DFT results

formula & symmetry & case & theory & remark & defect formation enthalpy ΔH$_{f}$ [eV] \\
\hline
TiNb2MoN4 & P-6m2 & neutral Nb vacancy, 32-atom cell, from the pure elements & SevenNet-0 (machine-learned potential) & - & 2.17 \\
Cs2AgYF6 & Fm-3m & neutral Y vacancy, 40-atom cell, from the pure elements & DFT (LDA) & - & 11.92 \\
GeSi$_{3}$Ti$_{2}$ & C2 & Va$_{Si}$[0] center (next to 2 Ge, 3 Si and 5 Ti), relative to the pure elements, supercell of 36 atoms & DFT (PBEsol) & - & 2.49 \\
CaF2-type cobalt disilicide & - & Va$_{Si}$[0] center, 24-atom cell, Co-rich growth conditions & DFT (PBEsol) & doubtful: it includes the strain energy of another functional's geometry & 2.07 \\